DFT results

Q: What does r2SCAN+rVV10 give for Al0.67Sc0.33N in the rock-salt (B1) structure with O replacing 6.25% of the anions and 2.08% of the cation sites left vacant for charge compensation (stress-free, Al31Sc16N45O3 SQS supercell, one configuration)?
A: The average Bader charge per Al atom is 2.53 e, the average Bader charge per Sc atom is 1.90 e, the average Bader charge per N atom is -2.31 e and the average Bader charge per O atom is -1.63 e.

Task: estimate the CCSD(T)//ωB97X-D3(BJ) result for the gas-phase dissociative electron attachment e⁻ + TaCl2(OEt) → TaCl(OEt) + Cl⁻ (remark: not checked against measurements; a ground state's spin is unsure).
Answer: thermodynamic threshold energy at 0 K 1.22 eV

Q: What does DFT-HSE06 give for the N_O defect in a-Ga-Zn-O (Ga/Zn = 2/1) (relative to half a molecule each of N2 and O2, electron chemical potential at the CBM, O site originally bonded to Ga at 1.86, 1.92 and 2.02 Å) (remark: a learned potential made the glass; not checked against measurements, and a related check on crystals missed; one site in one model; includes a lasting rearrangement of the glass)?
A: The formation energy of the defect in the +1 charge state is 6.19 eV.

Task: estimate the DFT-r2SCAN result for an Ir interstitial defect (Ir_i) in monoclinic HfO2 (global-minimum configuration found for each charge state) (remark: not checked against measurements).
Answer: relaxation volume of the defect with charge -1, electron chemical potential at the VBM 11.6 Å³, trace of the relaxation volume tensor for q = -1, EF at the CBM 10.8 Å³, linear strain dependence of the formation energy under in-plane biaxial tension on (001), defect charge -1, Fermi level pinned at the valence band edge -232 meV/% and dE_f/dε (uniaxial stress ∥ [100], tensile ε > 0, q = -1, EF = E_VBM) -81 meV/%

Q: What does scalar-relativistic CCSD(T) give for the isolated neutral Ca–Hf diatomic system (energy: CM frame, scattering: classical, potential: repulsive part, state: lowest found) (remark: not checked against measurements)?
A: The diffusion cross section at 100 eV is 4.29 Å², the diffusion cross section at 300 eV is 2.62 Å² and the diffusion cross section at 1000 eV is 1.42 Å².

Task: estimate the rev-vdW-DF2 result for CH3C_ads on platinum (111).
Answer: shortest adsorbate-to-substrate C–Pt bond distance 2.00 Å, intra-adsorbate C–C bond length 1.49 Å and r(C–H) within the adsorbate 1.10 Å

Task: estimate the r2SCAN+rVV10 result for a full inhibitor layer of CF3C2H4SH (bound by CF3C2H4SH + OH* → C3H4SF3* + H2O) on a-SiO2 (4.1 OH/nm²) (grafting density 3.4 molecules/nm², 1.45 nm² simulation cell) (remark: one patch of a glass that a learned potential made; the full layer is unfavourable at 200 °C and 100 Pa; the slab has a lower form; this layer may not form).
Answer: mean S–Si bond distance between adsorbate and surface 2.11 Å, mean Q_Bader of a molecule's largest adsorbed fragment -0.70 e and Δμ per cell vs. the uninhibited surface (positive for positive end outward) -0.30 e Å

Task: estimate the r2SCAN-D4//ωB97X-D3(BJ) result for electron-impact ionization of (CF3CO)2O(g) with fragmentation (ion: CF3CO2⁺ as weakly associated fragments, neutral: CF3CO, outgoing electrons: 2) (parent molecule: trifluoroacetic anhydride).
Answer: thermodynamic threshold energy at 0 K 11.26 eV

Task: estimate the ωB97M-V//ωB97X-D3(BJ) result for the gas-phase dissociation WF5(NHtBu)⁺ → WF4(NHtBu)⁺ + F (remark: not checked against measurements; the ion is at best metastable).
Answer: dissociation energy at 0 K 2.88 eV

Q: What does r2SCAN+rVV10 give for a shorted metal-ferroelectric-metal structure of Pca2_1 ZrO2(111) with Mo-terminated MoN(0001) as top and bottom electrodes (6 cation planes thick, NiAs-type MoN strained to fit the film, abrupt single-domain model, polarization counted from cubic fluorite, at the interface that the polarization points away from) (remark: not checked against measurements; the film became distorted at an interface)?
A: The film–electrode spacing, measured from the outermost cations to the first electrode plane is 2.84 Å, the buckling of the interfacial electrode plane is 0.23 Å, the net charge of the nearer electrode half by Bader partitioning, normalised to interface area is 2.17 e/nm², the ⟨q_Bader⟩ of the film's outermost O atoms is -1.28 e and the largest outward offset of the film's O from its terminal cation layer is 1.21 Å.

Task: estimate the DFT-HSE06 result for migration of the Ni interstitial in rock-salt MgO (path: the lowest for long-range travel, charge 0) (remark: not checked against measurements).
Answer: migration barrier 0.57 eV, migration volume (positive if pressure raises the barrier) -0.9 Å³, lowest slope of migration energy vs. tensile biaxial strain in the (001) plane among hop orientations -27 meV/%, strain derivative of the migration barrier for biaxial strain in the (001) plane (tensile positive), maximum over orientations 94 meV/%, min. dE_m/dε over orientations (uniaxial stress ∥ [110], tensile ε > 0) -32 meV/% and largest (most positive) strain coefficient of the migration energy among orientations, under uniaxial tension along [110] 70 meV/%

Q: What does B3LYP-D4/C-PCM give for the first transition state in the aqueous cleavage of the Si-Si bond of Si(OH)3-SiH3 (a cluster model of silicon) by H3PO4 (3 further explicit waters, etchant at 1 mol/L, associative path; at this point: Si-O forms) (remark: the vibrations don't confirm a saddle)?
A: The Si–Si(leaving group) distance is 2.340 Å, the forming Si–O bond distance is 2.030 Å and the angle between the incoming and leaving groups at the reaction center is 79 °.